Computed values

1. In2SeS, nanosheet, in-plane εxx = εyy = +3%: PBEsol electron effective mass m* 0.19 m_0
2. h-BN, +1% biaxial strain parallel to (0001), zero out-of-plane strain: TPSS electron effective mass m* 0.52 m_0
3. Cs3TiF7 (P4/mbm), -1.2% biaxial strain in the (001) plane: PBE (remark: doubtful) electron effective mass m* 8.75 m_0
4. NaMg4LaAs4 (P2/m): PBEsol+D3(BJ) electron effective mass m* 0.37 m_0